DFT results

Calculations on tetragonal LiAgGa$_2$Te$_4$ (No. 82) with HSE (remark: without LO-TO splitting) yield a highest phonon wavenumber at q = 0 (without LO–TO splitting) of 310 cm^-1. Calculations on tetragonal Sc$_5$Co$_4$Pd (No. 123) with DFT-LDA (remark: doubtful: it includes the strain energy of another functional's geometry) yield a formation energy of -0.51 eV atom⁻¹.